Calculated properties

Mg3Au (P31m), Ag substituting for Au, 1 in 18; HISS; density of electronic states g(E) within roughly 0.4 eV on either side of the Fermi level: 0.239 states/eV per atom
Au3 Bi1 Sn2 (#11), (0 1 0) facet, 8.4 Å slab; DFT (PBEsol); surface energy per unit area: 0.57 J/m2